Calculations on W₅Na₄S₂₀ [P1, triclinic] with HSE yield a calculated smallest direct band-gap energy E_g,dir of 2.28 eV and a calculated band gap with SOC of 2.11 eV.
With r²SCAN, we obtain for Y₂Cs₃I₉ [P6₃/mmc, hexagonal] a formation enthalpy of -1.74 eV per atom.
With r2SCAN+rVV10, we obtain for ordered Li₃In₀.₂₅Al₀.₇₅Sb₂ [P4̄, tetragonal] a formation enthalpy of -0.58 eV per atom.
With RPA on RPBE's orbitals, for r2SCAN's lowest face, we obtain for Al₃Sr [Cmcm, orthorhombic] a surface energy γ (RPA) of 0.89 J m⁻².
Calculations on rhenium(VII) oxide [R3̄, rhombohedral] with r²SCAN yield a net magnetic moment μ of 0.00 Bohr magnetons per atom.
With r²SCAN, we obtain for MnCo₂N₃ [Imm2, orthorhombic] a maximum magnetic moment on an individual atom of 1.76 μ_B, a volume magnetization μ_0M of 0.00 T and an absolute DOS spin polarization at E_F of 0.00 %.
With r²SCAN, we obtain for ReTc3O [P-3m1] a ρ_calc of 12.20 g/cm3, an energy above the convex hull of competing phases of 42 meV/atom, an atomisation energy per atom of 6.30 eV per atom and a density of states at the Fermi level of 0.67 per eV per atom.
With HSE, we obtain for Be2GeSiP4 [I-4] a calculated smallest direct band-gap energy E_g,dir of 1.93 eV.
With r2SCAN+rVV10, we obtain for MgCs₂Se₂ [Ibam, orthorhombic] a mean atomic volume of 36.6 Å³/atom.
With r²SCAN, we obtain for copper(I) tetrafluoroborate [I4̄, tetragonal] a net magnetic moment μ of 0.00 Bohr magnetons per atom.
With HSE, we obtain for Au₂BeO₄ [P4/nmm, tetragonal] a calculated energy gap of 3.05 eV.
With r2SCAN+rVV10, we obtain for Rh₂ZrScSbTe [P4̄m2, tetragonal] a ρ_calc of 7.97 g/cm3, an energy above the convex hull of competing phases of 8 meV/atom and an atomisation energy per atom of 5.68 eV per atom.
With r²SCAN, we obtain for GaFe₈Ge₂ [Immm, orthorhombic] a maximum magnetic moment on an individual atom of 2.65 μ_B, a volume magnetization μ_0M of 1.66 T, an absolute DOS spin polarization at E_F of 10 % and a FM stabilisation energy against the most favourable competing order of 53 meV per magnetic atom.
Calculations on GdB₂C₂ [P4/mbm, tetragonal] with r²SCAN yield a bulk modulus K of 181 GPa.
Calculations on Mo₃Ni₂Na₂O₁₂ [C2/c, monoclinic] with r2SCAN+U yield a formation enthalpy of -1.89 eV per atom.
Calculations on Nb11FeSi24 [C222] with r²SCAN yield a formation enthalpy of -0.47 eV per atom.
Calculations on Zr₈Hf₄Mg₄N₁₆H [I4mm, tetragonal] with r²SCAN yield a mean atomic volume of 11.3 Å³/atom.
Calculations on Sn₃MnO₈ [P2/c, monoclinic] with r2SCAN+rVV10 yield a bulk modulus K of 213 GPa.
With r²SCAN, we obtain for Be₂AuCu₂ [I4/mmm, tetragonal] a calculated energy gap of 0.00 eV.
With r²SCAN, we obtain for NbInO₃ [Pm3̄m, cubic] a ρ_calc of 6.44 g/cm3, an atomisation energy per atom of 5.62 eV per atom and a density of states at the Fermi level of 0.29 per eV per atom.
With r2SCAN+rVV10, we obtain for the (001) face of WBS₄ [P1, triclinic] an electron affinity (semilocal DFT) of 3.93 eV and a semi-local DFT ionization potential (IP) of 5.32 eV.
Calculations on PtNiLa₃KTe₃ [P3̄m1, trigonal] with r2SCAN+rVV10 yield a net magnetic moment μ of 0.00 Bohr magnetons per atom.
Calculations on ZnCd₅O₆ [C2/m, monoclinic] with HSE yield a net magnetic moment μ of 0.00 Bohr magnetons per atom.
Calculations on Hf₂YKTe₂O₁₂ [P3̄, trigonal] with HSE yield a calculated smallest direct band-gap energy E_g,dir of 5.05 eV.